With r²SCAN, we obtain for CaZn [Cmcm] a mean on site force constant (Ca) of 48 N/m and a mean on site force constant (Zn) of 48 N/m. Calculations on Sc2Te3 [C2/m] with r2SCAN+rVV10 yield a mean on site force constant (Sc) of 95 N/m and a mean on site force constant (Te) of 91 N/m. Calculations on NbSe2Cl2 [No. 2] with r2SCAN+rVV10 yield a mean on site force constant (Nb) of 310 N/m, a mean on site force constant (Se) of 175 N/m and a mean on site force constant (Cl) of 89 N/m. With r2SCAN+rVV10, we obtain for vacancy-ordered double perovskite Cs2PtCl6 [No. 225] a mean on site force constant (Cs) of 33 N/m, a mean on site force constant (Pt) of 422 N/m and a mean on site force constant (Cl) of 92 N/m. Calculations on Ba2GeSb4S10 [No. 135] with r2SCAN+rVV10 yield a mean on site force constant (Ba) of 54 N/m, a mean on site force constant (Ge) of 258 N/m, a mean on site force constant (Sb) of 139 N/m and a mean on site force constant (S) of 108 N/m. With r2SCAN+rVV10, we obtain for MgHgSe2 [R3m] a mean on site force constant (Mg) of 93 N/m, a mean on site force constant (Hg) of 72 N/m and a mean on site force constant (Se) of 111 N/m. Calculations on Cu2HgSiTe3S [No. 8] with r2SCAN+rVV10 yield a mean on site force constant (Cu) of 65 N/m, a mean on site force constant (Hg) of 65 N/m, a mean on site force constant (Si) of 194 N/m, a mean on site force constant (Te) of 132 N/m and a mean on site force constant (S) of 142 N/m. Calculations on La2AgAlTe5 [No. 36] with r2SCAN+rVV10 yield a mean on site force constant (Ag) of 29 N/m, a mean on site force constant (La) of 82 N/m, a mean on site force constant (Al) of 125 N/m and a mean on site force constant (Te) of 88 N/m.